First-principles data

| formula | symmetry | functional | calculated density [g/cm³] | average nearest-neighbor distance [Å] | unit cell dimension a [Å] | cell length c [Å] | average distance from the Bi site to its 7 nearest neighbors [Å] |
|---|---|---|---|---|---|---|---|
| CaMgBiI | R-3m | HSE06+D3 | 4.794 | 3.024 | 4.671 | 44.02 | 3.069 |